Calculated properties

Calculations on ZrHf [P-6m2, hexagonal] (ε_biax = +1% in the (0001) plane) with WC yield a density of states within about 0.2 eV of the Fermi level of 0.973 states/eV per atom and a mean Fermi velocity of 3.043 10⁵ m/s.
Calculations on C4H11NO2Te [Pmn2_1, orthorhombic] with r2SCAN+D3(BJ) (remark: doubtful: it relaxed to a cell whose proportions differ from the given one's by over 8%) yield a hole mass (harmonic mean over directions) of 1.550 m_e.
Calculations on BiAu3O6 [Cmmm, orthorhombic] with SevenNet-l3i5 (machine-learned potential) yield a volume of 14.5 Å³/atom.
With mBJ, we obtain for coesite (SiO2) (+2% biaxial strain parallel to (100), zero out-of-plane strain) a mean electron mass of 0.53 m_e. In experiments on SiO2 (amorphous), the electron mass is 0.5 m_e (film, tunnelling effective mass, thermally grown thin oxide, Fowler-Nordheim tunnelling).
With r²SCAN, we obtain for CoVTa5Sb [Pmm2, orthorhombic] a bulk modulus of 192 GPa.
Calculations on Ga2In2P3As [Pm, monoclinic] (ε_biax = +1.5% in the (001) plane) with optB88-vdW yield an energy relative to the unstrained cell of 4.331 meV/atom and a mean in-plane stress, positive in tension of 1.779 GPa.
Calculations on In2Pd2AgNi [P3m1, trigonal] (ε_biax = +1% in the (11-20) plane) with HSE06 yield a density of states within about 0.2 eV of the Fermi level of 0.331 states/eV per atom, an energy relative to the unstrained cell of 1.455 meV/atom and a mean in-plane stress, positive in tension of 1.576 GPa.
With SG4, we obtain for FeRu3Al12 [Amm2] (-0.75% biaxial strain in the (001) plane) a computed band gap of 0.00 eV.
With r²SCAN, we obtain for Ti2Ir2Co2ZnAl [P-4m2] a density of states within about 0.2 eV of the Fermi level of 0.316 states/eV per atom, a spin polarisation near the Fermi level of 70.72 %, a shear modulus (Hill average) of 83.74 GPa, a Young's modulus (Hill average) of 220.5 GPa, an elastic constant C11 of 344.2 GPa and an elastic constant C12 of 89.37 GPa.
With HSE12, we obtain for Cd5FeY [P4/mmm, tetragonal] (ε_biax = -0.8% in the (110) plane) (remark: not the ground state) a density of states within about 0.4 eV of the Fermi level of 0.408 states/eV per atom and a largest spin moment on one atom of 3.172 μB.
With HSE06+D3(BJ), we obtain for C6Cl4O2 [P21/c] (at 1.5 GPa) (remark: doubtful) a mean electron mass of 2.91 m_e.
With GGA-PBEsol, we obtain for La3CuGeS7 [P63] (on the lattice of La3CuPbS7) a mean distance to the nearest neighbour of 2.385 Å and a mean distance from the Ge site to its 4 nearest neighbours of 2.234 Å.